amorphous GaZnO_x (Ga/Zn = 1/1), O atom (of a hydroxyl; neighbours Zn at 1.92 Å (which has 4 O), Zn at 2.11 Å (4 O), Zn at 2.21 Å (4 O); H at 0.976 Å; 0.98 Å from the defect) at interstitial H (charge +1; as a hydroxyl; nearest metals Zn at 2.4 Å, Zn at 2.4 Å, Zn at 2.4 Å, Zn at 2.7 Å and Ga at 2.7 Å) / r2SCAN with a full core hole (remark: such values missed their lab check; a learned potential made the glass) / shift of the onset of the O K-edge absorption (relative to the same atom without the defect) 1.86 eV / shift of the centroid of the O K-edge absorption (relative to the same atom without the defect) 0.93 eV
amorphous InZnO_x (In/Zn = 5/1), O atom (of a hydroxyl; neighbours In at 2.16 Å (which has 6 O), In at 2.25 Å (5 O); H at 0.981 Å; 0.98 Å from the defect) at interstitial H (charge +1; as a hydroxyl; nearest metals In at 2.6 Å, In at 2.6 Å, In at 2.6 Å, In at 2.8 Å and In at 3.4 Å) / r2SCAN with half a core hole (remark: such values missed their lab check; a learned potential made the glass) / shift of the onset of the O K-edge absorption (relative to the same atom without the defect) 2.31 eV / shift of the centroid of the O K-edge absorption (relative to the same atom without the defect) 1.94 eV
underdense amorphous InGaZnO₄ of density 5.53 g/cm³, O atom (neighbours Ga at 1.90 Å (which has 4 O), Zn at 1.96 Å (5 O), In at 2.07 Å (4 O); 2.66 Å from the defect) at an O vacancy (charge 0; the missing O was bonded to 4 In; nearest metals In at 2.0 Å, In at 2.1 Å, In at 2.5 Å, In at 2.5 Å and Ga at 3.5 Å) / r2SCAN with a full core hole (remark: such values missed their lab check; a learned potential made the glass) / shift of the onset of the O K-edge absorption (relative to the same atom without the defect) -0.68 eV / shift of the centroid of the O K-edge absorption (relative to the same atom without the defect) -0.18 eV
amorphous InGaO_x (In/Ga = 2/1), O atom (neighbours Ga at 1.87 Å (which has 4 O), Ga at 1.88 Å (4 O), In at 2.15 Å (5 O); 1.97 Å from the defect) at an O vacancy (charge 0; the missing O was bonded to 3 In and 1 Ga; nearest metals In at 1.7 Å, In at 2.0 Å, Ga at 2.2 Å, In at 2.7 Å and Ga at 3.3 Å) / r2SCAN with a full core hole (remark: such values missed their lab check; a learned potential made the glass; includes a lasting rearrangement of the glass) / shift of the onset of the O K-edge absorption (relative to the same atom without the defect) 0.45 eV / shift of the centroid of the O K-edge absorption (relative to the same atom without the defect) 0.06 eV
amorphous GaZnO_x (Ga/Zn = 2/1), O atom (of a hydroxyl; neighbours Ga at 1.91 Å (which has 5 O), Zn at 1.94 Å (4 O); H at 0.975 Å; 0.97 Å from the defect) at interstitial H (charge +1; as a hydroxyl; nearest metals Zn at 2.3 Å, Ga at 2.4 Å, Ga at 2.9 Å, Zn at 3.0 Å and Ga at 3.1 Å) / r2SCAN with half a core hole (remark: such values missed their lab check; a learned potential made the glass; includes a lasting rearrangement of the glass) / shift of the onset of the O K-edge absorption (relative to the same atom without the defect) 2.07 eV / shift of the centroid of the O K-edge absorption (relative to the same atom without the defect) 1.24 eV
amorphous In-Zn oxide (In:Zn = 2:1), O atom (neighbours In at 2.05 Å (which has 4 O), In at 2.16 Å (6 O), In at 2.38 Å (6 O), In at 2.41 Å (6 O); 1.82 Å from the defect) at an O vacancy (charge +2; the missing O was bonded to 3 In; nearest metals In at 2.2 Å, In at 2.4 Å, In at 2.6 Å, In at 3.2 Å and Zn at 3.3 Å) / r2SCAN with a full core hole (remark: such values missed their lab check; a learned potential made the glass) / shift of the onset of the O K-edge absorption (relative to the same atom without the defect) -0.80 eV / shift of the centroid of the O K-edge absorption (relative to the same atom without the defect) -0.12 eV
amorphous In-Ga-Zn oxide (In:Ga:Zn = 3:1:1), O atom (of a hydroxyl; neighbours In at 2.27 Å (which has 5 O), In at 2.28 Å (5 O), In at 2.29 Å (6 O); H at 0.967 Å; 0.97 Å from the defect) at interstitial H (charge +1; as a hydroxyl; nearest metals In at 2.5 Å, Ga at 2.6 Å, In at 2.7 Å, In at 2.7 Å and In at 2.7 Å) / r2SCAN with half a core hole (remark: such values missed their lab check; a learned potential made the glass) / shift of the onset of the O K-edge absorption (relative to the same atom without the defect) 2.55 eV / shift of the centroid of the O K-edge absorption (relative to the same atom without the defect) 1.46 eV
amorphous GaZnO_x (Ga/Zn = 1/5), O atom (neighbours Ga at 1.88 Å (which has 4 O), Zn at 1.94 Å (4 O), Zn at 2.05 Å (4 O), Zn at 2.27 Å (4 O); 2.79 Å from the defect) at an O vacancy (charge +2; the missing O was bonded to 4 Zn; nearest metals Zn at 2.1 Å, Zn at 2.6 Å, Zn at 2.7 Å, Zn at 2.8 Å and Zn at 3.4 Å) / LAK with a full core hole on r2SCAN geometries (remark: such values missed their lab check; a learned potential made the glass) / shift of the onset of the O K-edge absorption (relative to the same atom without the defect) -0.36 eV / shift of the centroid of the O K-edge absorption (relative to the same atom without the defect) 0.13 eV